DFT results

* bare Pd(111), surface Pd atom (bonded to 9 Pd, and to Cl of the adsorbate; 0.1 Å above the adsorbate-free surface's top heavy atom; one of 7 alike) beside the adsorbed product of the step MoCl5 → MoCl4* + Cl*, coverage 0.95 per nm²: r2SCAN ΔSCF on r2SCAN+rVV10 geometries (remark: its lab check passed, but had no case like this; may be in another magnetic state; the product may have lower forms) Pd 3d5/2 core-level binding energy (CLBE, Fermi-level reference, aligned to one measured peak) 334.95 eV, ΔE_B(Pd 3d5/2) relative to the substrate line -0.14 eV, Pd 3d5/2 XPS shift due to initial-state effects, measured from the substrate's own peak -0.28 eV, ΔBE_final(Pd 3d5/2) vs. substrate peak 0.14 eV
* non-crystalline In–Ga–Zn oxide with [In]:[Ga]:[Zn] = 5:1:6, O atom (bonded to 2 In and 1 Zn; 2.62 Å from the defect) at interstitial H (charge -1; as H on metal; nearest metals Zn at 1.7 Å, In at 1.9 Å, Zn at 2.2 Å, Zn at 3.3 Å and In at 3.5 Å): HSE06 on r2SCAN geometries (remark: such values missed their lab check; a learned potential made the glass; usually not the lowest form at this charge) nuclear quadrupole coupling constant C_Q of ¹⁷O 4.46 MHz
* zinc blende boron arsenide, interstitial H (H_{i}), charge 0, C3v symmetry, atom: the defect's H, with 1 B and 1 As as neighbours: r2SCAN on-site IFC along the stiffest principal axis (rest of the lattice fixed) 19.7 eV/Å², middle eigenvalue of the on-site force-constant matrix with all other atoms held fixed 1.47 eV/Å², smallest eigenvalue of the on-site force-constant matrix with all other atoms held fixed 1.47 eV/Å², ΔZPE (H − D, harmonic approximation) 64 meV
* surface reaction SiH3Cl* → SiH2Cl* + H* over PtSi(011), Si-terminated, axes b < a < c, with a preadsorbed Cl density of 6.3 per nm², 1.58 nm² cell: harmonic transition-state theory on optB88-vdW//rev-vdW-DF2 (remark: the same calculation in rev-vdW-DF2 missed its lab check on clean surfaces' barriers; the surface itself rearranges) log10 of the site-normalized backward rate constant in s⁻¹ at unit coverages, 300 °C 6.2
* van der Waals heterostructure of monolayer HfSe2 on polar monolayer In2S3 (α-In2Se3 structure), 1×1 on 1×1 cells, the polar layer strained to fit, the polar layer's dipole away from HfSe2, which lies on its sixfold side: rev-vdW-DF2 (remark: not checked against measurements; rough, as the gap is nearly or fully closed) vacuum-to-vacuum electrostatic potential step (top minus bottom) -1.350 V
* diamond-cubic Ge (space group Fd-3m), In on Ge's site next to S on Ge's site, at the measured lattice, charge 0, spin 1/2, about C3v symmetry, nucleus: Ge with 3 Ge at 2.45 Å and 1 S at 2.47 Å, with the most spin, mean of 3 alike: HSE06 (remark: the cell is far too small for this state; sensitive to the k-mesh) atomic spin population (Voronoi partitioning) 0.128 electrons, l = 0 projected spin population in the atom's PAW sphere 0.016 electrons, atomic p spin population ρ_p (PAW sphere) 0.058 electrons
* CoCp2 adsorbed on GaN(0001), with OH on three in four of the top Ga atoms and H2O on the rest, coverage 0.95 per nm², intact: r2SCAN+rVV10 (remark: the gap nearly closes, so it's sensitive to the cell and method; the slab has an unscreened polarization field; the surface is metastable, as it has a lower form) net QTAIM charge of the adsorbate 0.16 e, vacuum-level change caused by the adsorbate -0.94 eV, unsigned net spin moment of the adsorbate by Hirshfeld population analysis 0.83 μB
* α-cristobalite SiO2(101) with Si–H at a density of 4.9 nm⁻², one impact of a neutral 25 eV Ar atom, incident along the normal, aimed at a point 0.1 Å from the highest Si atom, on a line that passes 0.68 Å from H 1.3 Å above the top and 0.10 Å from Si at the top, slab at 0 K, depths below the host's highest atom, negative above it: r2SCAN molecular dynamics (remark: the total energy wasn't well conserved; one trajectory, not a mean) slab kinetic energy at 1.2 fs 0.00 eV, slab kinetic energy at 7.1 fs 0.00 eV, slab kinetic energy at 13 fs 0.13 eV, slab kinetic energy at 19.7 fs 1.49 eV, slab kinetic energy at 26.2 fs 1.55 eV, slab kinetic energy at 31.6 fs 6.51 eV
* product complex of the vapor-phase ligand redistribution RuCl2(CO)3 + Al(CH3)3 → Ru(CH3)Cl(CO)3 + Al(CH3)2Cl, singlet: ωB97M-V//ωB97X-D3(BJ) (remark: not checked against measurements) enthalpy relative to the separated reactants at 298 K -256.6 kJ/mol
* beta-silicon nitride, Si-site B adjacent to Si-site Ge (B_{Si}–Ge_{Si}), charge 0, spin 1/2, about Cs symmetry, nucleus: B with 4 N at 1.58 to 1.69 Å, part of the defect, 1.69 Å from the atom with the most spin: DD-PBE0 on HSE06 geometries isotropic component of the boron-11 hyperfine interaction -14.8 MHz, b(¹¹B) (A∥ = a + 2b) 1.82 MHz, ¹¹B nuclear quadrupole coupling eQV_zz/h 1.05 MHz, atomic spin population (Voronoi partitioning) -0.012 electrons
* baddeleyite-type hafnia, Hf-site Al adjacent to interstitial Cu (Al_{Hf}–Cu_{i}), charge -1, spin 1/2, about C1 symmetry, nucleus: Hf with 7 O at 2.08 to 2.28 Å and 1 Cu at 2.60 Å, 2.6 Å from the atom with the most spin: HSE06 (remark: hardly checked against measurements for such a metal; this charge is never the stable one; the orbital term is left out, and may be large; the isotropic part lacks core polarization) ¹⁷⁷Hf principal hyperfine coupling constant (smallest in magnitude) 17.3 MHz, principal component of A(¹⁷⁷Hf) with the second-largest magnitude 20.5 MHz, ¹⁷⁷Hf HFC principal value A_ii (greatest in magnitude) 43.1 MHz
* non-crystalline In–Ga–Zn oxide with [In]:[Ga]:[Zn] = 2:1:3, O atom (bonded to 3 In and 1 Zn; to 3 In without the defect; 3.62 Å from the defect) at an O vacancy holding two H (charge +2; as one H on metal and a hydroxyl; the missing O was bonded to 2 In and 2 Zn; nearest metals In at 2.1 Å, In at 2.2 Å, Zn at 2.6 Å, Zn at 3.1 Å and Zn at 3.2 Å): LAK on r2SCAN geometries (remark: such values missed their lab check; a learned potential made the glass) nuclear quadrupole coupling constant C_Q of ¹⁷O 1.08 MHz
* Si0.5Ge0.5(100)-2×1 with one H per dimer atom, post-adsorption of 4.9 HCl/nm², 1.23 nm² cell: r2SCAN+rVV10 (remark: a rebuilt layer, which a real surface needn't reach; one random arrangement of the alloy) average Bader charge, before surface modification, on surface Ge atoms that receive 1 added H 0.10 e, mean net atomic charge (Bader) after modification, surface Ge with 1 added H neighbors 0.70 e
* gas-phase reaction of Ta(CH3)3Cl2 with CH3C(O)OH to form Ta(CH3C(O)O)(CH3)3Cl by proton transfer and HCl elimination: r2SCAN-D4//ωB97X-D3(BJ) (remark: the same calculation in ωB97M-V missed its lab check on transition metals' reaction enthalpies) enthalpy of reaction at 298 K 6.0 kJ/mol
* step Ru(acac)3* → Ru(CH3C(O)CHC(CH2)O)(acac)2* + H* on the (0001) face of ruthenium precovered by 15.7 Zn atoms per nm², 1.59 nm² cell, acac: acetylacetonate: RPBE//rev-vdW-DF2 (remark: it binds differently on the clean surface) transition-state energy relative to that on the clean surface, both referenced to the gas phase 2.09 eV
* clean Cu(100) surface, O atom (in CO; bonded to C) of reacted Mo(CO)6 (split into C5MoO5 (on Cu) and CO (on Cu)), coverage 0.99 per nm²: RPBE ΔSCF on r2SCAN+rVV10 geometries (remark: not checked against measurements; other products may be lower) core-level shift (CLS) of O 1s, after addition of the surface's pre-adsorption work function, with respect to O bound to C in the free hexacarbonylmolybdenum(0) molecule -4.42 eV
* amorphous In-Zn oxide (In:Zn = 2:1), Zn atom (with a share of the trapped electrons; neighbours O at 1.89, 1.90 and 2.01 Å; nearest metal In at 2.73 Å; 2.32 Å from the defect) at interstitial H (charge -1; as a hydroxyl; nearest metals Zn at 2.3 Å, Zn at 2.4 Å, Zn at 2.7 Å, In at 2.7 Å and In at 3.0 Å): HSE06 on r2SCAN geometries (remark: such values missed their lab check; a learned potential made the glass; it may ionize in a larger cell; metals trap two of the electrons, and in HSE06 such forms are almost never as stable as charge +1) ⁶⁷Zn quadrupolar coupling constant C_Q -31.7 MHz, quadrupolar asymmetry parameter η_Q 0.70
* bare WC(0001), ending in W, ordered monolayer of the amine C18H39N (R-NH2 → RNH2*, R = octadecyl), 3.9 molecules per nm², 2 per cell: optB88-vdW on rev-vdW-DF2 geometries (remark: not checked against measurements) grafting energy per molecule from the vapour onto the ungrafted surface (favourable when negative) -3.24 eV
* vapor-phase reaction CpMo(CO)2(allyl) + SiH(CH3)3 ⟶ CpMo(CO)2H + Si(CH2CHCH2)(CH3)3: transition-state theory with Eckart tunneling on PW6B95-D3(BJ)//ωB97X-D3(BJ) (remark: not checked against measurements) log₁₀[k_∞(100 °C)/(cm³ molec⁻¹ s⁻¹)] -39.5, log₁₀[k_∞(200 °C)/(cm³ molec⁻¹ s⁻¹)] -34.4, log₁₀[k_∞(300 °C)/(cm³ molec⁻¹ s⁻¹)] -31.1, log₁₀[k_∞(400 °C)/(cm³ molec⁻¹ s⁻¹)] -28.8
* the reaction Hf(N(CH3)2)2(NH2)(Cp)* → Hf(N(CH3)2)2Cp(NH)* + H* on Hf/N-terminated HfN(100): rev-vdW-DF2 (remark: the barrier may be too low, as DFT didn't follow the whole path) N-H bond length in the transition state (breaking bond) 1.33 angstrom, ν‡ (magnitude of the imaginary frequency, fixed slab) 1369 1/cm, net atomic Bader charges summed over the adsorbate in the transition state -1.04 e, ΔE_ZPE‡ for the forward reaction -0.17 eV
* pristine In0.5Ga0.5As(110), etch step CH2F2(g) → CH2F (on 1 As) + F (on 1 Ga) (CH2F2 breaking its C-F bond), 1.46 nm² cell: RPBE//r2SCAN+rVV10 (remark: not checked against measurements; the alloy is an ordered stand-in) activation energy from the adsorbed state 1.07 eV, E_TS (relative to separated reactants) 1.14 eV, backward activation energy E_a,b 1.56 eV, effective barrier (largest energy rise from an earlier to a later state along the pathway) 1.14 eV
* one Br atom on free-standing graphene with a four-atom hole (one C and its three neighbours): rev-vdW-DF2 on r2SCAN+rVV10 geometries (remark: r2SCAN+rVV10 missed the one such barrier measured; bonds of the sheet break open; partly strain, at r2SCAN+rVV10's lattice constant) activation energy for crossing the sheet from the site where it lands 1.23 eV, energy of the membrane-crossing transition state relative to the separated atom and sheet -0.15 eV, relative energy at the transition state for passing through the sheet (reference ½ Br2) 1.08 eV, E_TS for crossing the sheet vs an adatom on the pristine sheet 0.71 eV
* indium gallium zinc oxide (space group No. 160), In-site K (K_{In}), ordered model, charge -2, no free-carrier scattering, 1e20 defects/cm³, 300 K, relaxation-time approximation: PBEsol (partly with r2SCAN force constants) + T-matrix and Boltzmann transport (remark: the same calculation in r2SCAN missed its lab check on dopants that give free carriers; the defect's scattering is probably a little low; the real, disordered material conducts heat much less well) phonon frequency at 50% cumulative lattice thermal conductivity 1.6 THz, phonon mean-free-path threshold below which 50% of heat conduction occurs 180 nm
* isolated system of one neutral lutetium atom and one neutral lead atom, lowest electronic state found, head-on collision, by centre-of-mass energy: scalar-relativistic PBE0 (remark: not checked against measurements) distance of closest approach at 300 eV 1.021 angstrom, distance of closest approach at 1000 eV 0.776 angstrom, distance of closest approach at 3000 eV 0.587 angstrom